Calculated properties

crystal & system & theory & remark & out-of-plane polar cation-anion offset in cation plane 2 [Å] & out-of-plane polar cation-anion offset in cation plane 3 [Å] & out-of-plane polar cation-anion offset in cation plane 4 [Å] & out-of-plane polar cation-anion offset in cation plane 5 [Å] & out-of-plane polar cation-anion offset in cation plane 6 [Å] & out-of-plane polar cation-anion offset in cation plane 7 [Å] \\
\hline
TiN/o-Hf$_{0.5}$Zr$_{0.5}$O$_2$/TiN stack in short circuit ((001)-oriented Pca2_1 film, Ti-terminated (111) electrodes) & 8 cation planes thick, ordered alloy, rock-salt TiN strained to fit the film, single domain, polarization counted from cubic fluorite, with Ga in place of all the outermost cations and 1/2 O removed for each outermost cation at its top interface, polarized away from the top interface, planes counted from the interface that the polarization points away from & r2SCAN+rVV10 & not checked against measurements; an interface reacted; the film became distorted at an interface & 0.28 & 0.18 & 0.20 & 0.20 & 0.21 & 0.13 \\